## an extra Na atom in amorphous MgSiO3, charge +1, mean over cells
DD-PBE0 on r2SCAN geometries results
remark: not checked against measurements; a learned potential made the glass
Em for migration 10 Å away from the lowest-energy site: 2.15 eV

## amorphous SiO₂ with 4.1 OH per 100 Å² of surface, reaction [C2H3O2]* + Ta(NMe2)5 → NMe2* + [C2H3O2]Ta(NMe2)4 (Ta(NMe2)5 = pentakis(dimethylamido)tantalum) at a full inhibitor layer of acetic acid (bound by AcOH + OH* → C2H3O2* + H2O; 3.4 per nm²), 1.45 nm² supercell
rev-vdW-DF2//r2SCAN+rVV10 results
remark: not checked against measurements; from a constrained structure, not a true saddle; one patch of a glass that a learned potential made; the slab has a lower form
apparent barrier (transition state vs. separated reactants): 1.65 eV
activation barrier relative to the adsorbed state: 2.24 eV

## amorphous HfO₂ with an initial OH coverage of 6.7 nm⁻², after substitution of 0.8 OH/nm² by F, reaction OH(surface) + HF(g) → F(surface) + H2O(g), 1.20 nm² surface cell
RPA@PBEsol//r2SCAN+rVV10 results
remark: not checked against measurements; one patch of a glass that a learned potential made
cumulative average reaction energy up to this coverage, starting from zero: -0.72 eV

## low-density a-InGaZnO₄ model with ρ = 5.53 g·cm⁻³, Ga atom (bonded to 4 O; 3.85 Å from the defect) (the lower in coupling of 2 such) at interstitial H (charge -1; as a hydroxyl; nearest metals Ga at 2.4 Å, Ga at 2.5 Å, Zn at 2.5 Å, Zn at 2.7 Å and In at 2.9 Å)
LAK on r2SCAN geometries results
remark: such values missed their lab check; a learned potential made the glass; metals trap two of the electrons, and in HSE06 such forms are almost never as stable as charge +1; includes a lasting rearrangement of the glass
⁷¹Ga QCC (C_Q): 12.4 MHz

## Si, interstitial F atom next to Sn on a lattice site (Fᵢ–Sn(Si)), charge 0, spin 1/2, about Cs symmetry, nucleus: Si with 4 Si at 2.33 to 2.37 Å, 3.22 Å from the atom with the most spin, mean of 2 alike
HSE results
remark: this charge is never the stable one; probably depends on the cell's size
Voronoi atomic spin population ρ: 0.022 electrons
integrated s spin density inside the atomic PAW sphere: 0.003 electrons
PAW-sphere p spin population of the atom: -0.002 electrons
atomic d spin population ρd (PAW sphere): 0.003 electrons

## CH₃C(CH₂)CC(CH₂)CH₃/Ru(101̄1) adsorption system
rev-vdW-DF2 results
Bader charge on the adsorbate (net): -0.69 e
work function shift on adsorption at 1 adsorbate per 0.93 nm²: -1.18 eV
largest harmonic frequency of the adsorbed species: 3024 cm^-1

## pristine Mo(110), diethyl sulfide adsorbed, 1.12 nm² slab cell, gas phase at 10 Pa
transition-state theory on r2SCAN+rVV10 results
log₁₀ of the equilibrium fractional surface coverage of the undissociated molecule at 250 °C, reactions excluded: 0.0